Simulation summary

γ-copper molybdate (011̄) [#2] by DFT-r2SCAN => ionization potential (IP) 7.56 eV
antiperovskite Sr3SnO [Pm-3m], (110) surface by DFT-r2SCAN => ionization potential (IP) 1.78 eV
monoclinic silicon monoselenide (100) [#14] by DFT-r2SCAN => ionization potential (IP) 4.87 eV
BiNbO4 [Pnna], (010) surface by DFT-r2SCAN => ionization potential (IP) 5.57 eV
La2MgSnO6 [P21/c], (111) surface by DFT-r2SCAN => ionization potential (IP) 6.19 eV
scheelite-type LiBiF₄ (101) by r2SCAN+rVV10 => ionization potential (IP) 7.88 eV
rhombohedral Ba₂CuO₂Br (101̄4) [#166] by r2SCAN+rVV10 => ionization potential (IP) 3.61 eV
orthorhombic YVO₃ (121) by r2SCAN+U+rVV10 => ionization potential (IP) 4.40 eV